Computed values

With DFT (PBEsol), we obtain for CaCl2-type calcium bromide ((100) in-plane biaxial strain of -1.2%) a mh* (harmonic average over directions) of 0.933 m₀, a strain energy of 1.047 meV per atom and a mean in-plane stress σ∥ (positive = tensile) of -0.396 GPa.